DFT results

Formula & Symmetry & Case & Theory & Remark & Interaction energy of the pair (negative for attraction) [eV] \\
\hline
Pb$_{4}$O$_{7}$Br & Imm2 & close pair & r2SCAN & doubtful & 0.936 \\
La2Nb25C27 & R-3m & far pair & HSE06 & doubtful: it includes the strain energy of another functional's geometry & -0.302 \\
Cu$_{4}$Zn$_{2}$Sn$_{2}$CSe$_{7}$ & Cm & far pair & PBEsol & doubtful & -0.102 \\
sodium gallium sulfide NaGa$_{5}$S$_{9}$ & P1 & middle pair & r2SCAN & - & 0.310 \\
Sc$_{9}$Hf$_{6}$As$_{2}$N$_{10}$ & Cm & close pair & r2SCAN+SOC & doubtful: it includes the strain energy of another functional's geometry & -1.418 \\
indium bismuth arsenide In$_{8}$BiAs$_{9}$ & R3m & far pair & r2SCAN+D3(BJ) & doubtful: it includes the strain energy of another functional's geometry & -0.058 \\
Sr2TaNb4CO8 & Fmm2 & middle pair & r2SCAN+SOC & doubtful: it includes the strain energy of another functional's geometry & 0.117 \\
magnesium rhenium carbide Mg$_{7}$ReC$_{12}$ & C2/m & close pair & HISS & doubtful: it includes the strain energy of another functional's geometry & 0.039 \\